1. Mn3Ni2O8 (space group C2/m), start: HSE06: spin-polarised G0W0 from HSE06 energy of the lowest unoccupied d state relative to the CBM (G0W0 on HSE06) 0.00 eV
2. V4TlO8 (space group Cm): spin-polarised G0W0 from HSE06 energy of the lowest unoccupied d state relative to the CBM (G0W0 on HSE06) 0.00 eV
3. VAlO3 (space group R-3): spin-polarised G0W0 from HSE06 energy of the lowest unoccupied d state relative to the CBM (G0W0 on HSE06) 0.00 eV
4. VTiO4 (space group P2/c), start: HSE06: spin-polarised G0W0 from HSE06 energy of the lowest unoccupied d state relative to the CBM (G0W0 on HSE06) 0.00 eV
5. FeCuO3 (space group R-3): spin-polarised G0W0 from HSE06 energy of the lowest unoccupied d state relative to the CBM (G0W0 on HSE06) 0.00 eV
6. VTaO4 (space group I41md): spin-polarised G0W0 from HSE06 energy of the lowest unoccupied d state relative to the CBM (G0W0 on HSE06) 0.00 eV
7. VCuF6 (space group P-1): spin-polarised G0W0 from HSE06 energy of the lowest unoccupied d state relative to the CBM (G0W0 on HSE06) 0.00 eV
8. Ti4FeMgO10 (space group Amm2): spin-polarised G0W0 from HSE06 energy of the lowest unoccupied d state relative to the CBM (G0W0 on HSE06) 0.00 eV
9. V3CaO8 (space group C2/m): spin-polarised G0W0 from HSE06 energy of the lowest unoccupied d state relative to the CBM (G0W0 on HSE06) 0.00 eV